First-principles data

- otherwise H-covered diamond(001)-2×1, reaction NH2* → NH* + H* (decomposition of an adsorbed fragment; the group's H moves to a surface C atom that is bonded to its site) at the two atoms of one dimer (C-NH2 and bare C), 1.01 nm² cell: r²SCAN+rVV10 (remark: this method missed its lab check on barriers) energy barrier measured from the start of the path 1.55 eV, reverse activation barrier Ea(rev) 1.82 eV
- otherwise bare GaN(10-10), reaction NH3(g) + C2H5* → NH2* + C2H6(g) (exchange with a surface group; the molecule's H atom bonds to the surface group's C atom, and the rest of the molecule stays on the surface) at a surface Ga atom, with an H-terminated N neighbour, 1.32 nm² supercell: rev-vdW-DF2//r²SCAN+rVV10 (remark: not checked against measurements) activation barrier relative to the adsorbed state 1.57 eV, ΔETS with reactants at infinite separation as reference 0.04 eV, reverse barrier from the adsorbed products 0.23 eV
- amorphous SiO2 with an areal OH density of 4.1 groups/nm², reaction O-H* + O-GeF3* → (O)2GeF2* + HF (later ligand exchange; following O-H* + GeF4 → O-GeF3* + HF; the grafted Ge is bonded to one O and one OH of the surface), 1.45 nm² slab cell: HSE06-D3(BJ)//r²SCAN+rVV10 (remark: r2SCAN+rVV10 missed its lab check on barriers; one patch of a glass that a learned potential made) activation energy barrier (Ea) 0.95 eV, reverse barrier from the adsorbed products 0.57 eV
- Si(110), with one H on each top Si atom, etch step (*Si)Si(OH)3 + H2O(g) + NH3(g) → *SiH + NH3(g) + Si(OH)4(g) (H2O breaking the last Si-Si back bond, with NH3 as the proton's relay; once the site has reacted with 2 H2O), 1.25 nm² cell: rev-vdW-DF2//r²SCAN+rVV10 (remark: r2SCAN+rVV10 missed its lab check on barriers; a higher saddle may lie on the way; the saddle covers only a later part of the step) activation energy Ea referenced to the path's starting point 0.80 eV, saddle-point energy relative to the separated-reactant asymptote -0.94 eV